First-principles data

With MEAM (force field), we obtain for Mn10FeCo intermetallic in Cmmm (1 + 1 superlattice) a B0 of 144 GPa. With LDA, we obtain for hcp Al in P63/mmc a density of states within about 0.4 eV of the Fermi energy of 0.420 states/eV per atom, a Hill-averaged shear modulus GH of 22.21 GPa, a Hill Young's modulus EH of 61.01 GPa, an elastic stiffness constant C11 of 121.5 GPa, an elastic stiffness constant C12 of 62.91 GPa and an elastic stiffness constant C13 of 57.49 GPa. As measured, Al (Fm-3m) has a shear modulus of 26.2 GPa (high purity, annealed). As measured, Al (fcc, Fm-3m) has a Young's modulus of 72 GPa (293 K). With r2SCAN, we obtain for TaIr2 intermetallic in Cmmm a density of states within about 0.4 eV of the Fermi energy of 0.460 states/eV per atom. Calculations on Au8CuAgIn2 intermetallic in Pmma (2 + 2 superlattice) with WC (remark: doubtful: it includes the strain energy of another functional's geometry) yield a ΔEf of -0.07 eV/atom. With HSE06, we obtain for CdZn2SeTe2 in C222 a volume per atom of 26.0 Å^3/atom. With PET-MAD-S 1.6 (machine-learned potential), we obtain for Ag2AsPSe2 in Pmn21 (2 + 2 superlattice) a ΔEf of -0.08 eV/atom. Calculations on MoSi2-type Au2Al with PET-OMat-S (machine-learned potential) yield an elastic stiffness constant C44 of 38.50 GPa, a Poisson's ratio (Voigt–Reuss–Hill average) of 0.404, a speed of sound (longitudinal, polycrystalline) of 3.391 km s⁻¹, a shear sound speed (polycrystalline) of 1.363 km s⁻¹ and a ΘD (elastic) of 179.6 K. Calculations on ZnSe (zinc selenide) with DD-PBE0 yield a calculated energy band gap of 2.30 eV. In experiments on it, the band gap is 2.67 eV (zincblende). Calculations on Ni4In3Sn3 intermetallic in P2/c (2 + 2 superlattice) with r2SCAN yield a density of states within about 0.4 eV of the Fermi energy of 0.385 states/eV per atom. With HISS, we obtain for a sheet of PbSnSe2 a calculated energy band gap of 1.25 eV. Calculations on V3Mo3RhGa intermetallic in R-3 (2 + 2 superlattice) with PET-OMat-S (machine-learned potential) yield a ΔEf of -0.19 eV/atom. With r2SCAN-L, we obtain for Li4CaPbP2H2 in Amm2 (1 + 1 superlattice) a calculated energy band gap of 0.00 eV.